Simulation summary

When lanthanum interstitial at the 30° Shockley partial in Si (space group Fd-3m) (Burgers vector 1/6⟨112⟩, line along ⟨110⟩, glide plane (111), core structure: glide set, with its core atoms paired along the line, one defect per 15.4 Å of line) is calculated with r2SCAN (remark: this method missed its lab check), the binding energy to the dislocation (positive if they attract, charge +1) is 3.54 eV.